Computed values

1. Mg6CrMnO8 (P4/mmm), neutral Mg vacancy (site 1 of 3), 32-atom cell, from the pure elements: OFR2 (remark: doubtful: it includes the strain energy of another functional's geometry) defect formation enthalpy ΔH_f 1.36 eV
2. Hf5ZrC4N2 (P3m1), neutral C-on-N antisite (site 1 of 2), 48-atom cell: HSE06 DOS near E_F (about ±0.4 eV) 0.141 states/eV per atom
3. Ba2MgAu4Zn3 (P-4m2, no. 115), neutral Va(Ba) center, 30-atom supercell, referenced to the pure elements: PET-OMAD-S (machine-learned potential) defect formation enthalpy ΔH_f 2.73 eV
4. Pd4Ag5 (C2/m), In substituting for Pd (next to 8 Ag and 4 Pd), 1 in 16: HSE06 (remark: doubtful: it includes the strain energy of another functional's geometry) substitution energy -1.09 eV
5. MgBeZn2Te4 (P3m1, no. 156): PBEsol calculated band gap E_g 1.65 eV
6. AgP2BiSe6 (R-3, no. 148), two-dimensional crystal, 1L: LDA (remark: doubtful) electron affinity χ 4.37 eV
7. Ti2Pt3S5Se5 (Cm), sheet, 1 layer: rVV10 (remark: doubtful) E_vac − E_VBM 5.92 eV
8. TaMoS3Se (Cm, no. 8), two-dimensional crystal, 1L: MACE-MPA-0 (machine-learned potential) (remark: doubtful: it includes the strain energy of another functional's geometry) heat of formation -0.91 eV atom⁻¹